Simulation summary

ScGaN2 [P3m1] by PBEsol → lowest q = 0 optical phonon frequency ν_opt (minus sign if imaginary) 144.8 cm^-1
PbSnO3 [Pm-3m], cell parameters taken from PbTiO3 by PBE → lowest q = 0 optical phonon frequency ν_opt (minus sign if imaginary) -88.32 cm^-1